Computed values

DFT-PBE run on SrAgNiAs2 [I-4m2], P substituting for As, under +2% of biaxial strain in the (001) plane, 10% P finished: near-Fermi-level density of states (DOS, window half-width ≈ 0.4 eV) = 0.466 states/eV per atom
DFT-PBEsol run on ordered Ge0.5Si2.5N4 [#6], neutral antisite Si on the N sublattice (SiN) (site 8 of 8), 28 atoms per supercell, pure elements as reference finished: formation enthalpy = 8.44 eV
r2SCAN+D3(BJ) run on ordered Sn0.5Ge0.5SSe [#10], two-dimensional crystal, number of layers: 2 finished: ionisation energy = 6.03 eV
DFT-PBEsol run on LiCoAs [P4/nmm], (001) surface, 18.2 Å film finished: surface energy σ = 0.44 J m⁻²
PET-OMAD-S+D3(BJ) (machine-learned potential) run on ordered InTe0.5Se0.5 [#160] finished: Voigt–Reuss–Hill shear modulus = 15.60 GPa, Young's modulus E in the Hill approximation = 40.47 GPa, elastic stiffness constant C11 = 60.96 GPa, elastic stiffness constant C12 = 22.48 GPa, elastic stiffness constant C13 = 18.14 GPa, elastic stiffness constant C33 = 59.44 GPa
DFT-PBEsol run on Sb2WO6 [P-1] finished: cell length a = 7.427 Å, b-axis lattice constant = 7.466 Å, lattice parameter c = 10.27 Å
PET-OMAD-S (machine-learned potential) run on TaSi3C4 [#156], neutral antisite Ta on the Si sublattice (TaSi) (site 1 of 3), 32 atoms per supercell, pure elements as reference finished: formation enthalpy = 2.16 eV
DFT-PBE run on ordered Ga0.6Al0.4As0.8Sb0.2 [#44] finished: direction-averaged hole mass mh (harmonic mean) = 0.087 m₀, Voigt–Reuss–Hill shear modulus = 37.33 GPa, Young's modulus E in the Hill approximation = 92.52 GPa